Computed values

formula & symmetry & method & result \\
\hline
Ca4TeS3 & P21/m & r²SCAN+rVV10 & formation enthalpy -2.3 eV per atom \\
CsMgSc$_{23}$Hf$_{6}$Se$_{32}$S$_{16}$ & P2/m, monoclinic & r²SCAN+rVV10 & atomic volume 26 Å3/atom \\
CuSc$_{23}$Se$_{24}$S$_{24}$ & P1, triclinic & HSE06 hybrid DFT & computed E$_{gap}$ 0.5 eV \\
PtHfS4 & P-3m1 & r²SCAN+rVV10 & atomic volume 21 Å3/atom \\
(0001)-oriented Sc$_{2}$HfAl$_{2}$C$_{4}$ surface & R$\bar{3}$m, rhombohedral & RPBE & carbon adsorption energy calculated with the RPBE functional 3.20 eV \\
Nb$_{2}$N$_{3}$ & Immm, orthorhombic & r2SCAN meta-GGA & net magnetization 0.0 μ_B/atom \\
Na$_{4}$In$_{3}$GaGe$_{4}$Se$_{16}$ & P$\bar{4}$, tetragonal & r²SCAN+rVV10 & atomic volume 27 Å3/atom \\
SrSiN2 & P21/c & r2SCAN meta-GGA & bulk elastic modulus 110 GPa \\